Calculated properties

compound	system	functional	remark	result
a regular Si-Si bond near the interface of SiO2 on Si0.75Ge0.25(001) strained to Si	1.5 Å into the Si0.75Ge0.25 from interface 1, at a site bonded to 1 O + 3 Si, Fermi level at the VBM of Si0.75Ge0.25	HISS	one site in one model; not checked against measurements	formation energy from the neutral site as built (charge +2) 1.55 eV; formation energy from the neutral site as built (charge 0) 0.00 eV
regular Si atom (as a self-trapping site) near the interface of HfO2/nitrided SiO2 on Si(001)	1.1 Å into the amorphous SiO2 from interface 3, the second interface of SiO2 with HfO2, at a site bonded to 2 N + 2 O, Fermi level at the VBM of Si	HISS	one site in one model; not checked against measurements	formation energy from the neutral site as built (charge 0) 0.00 eV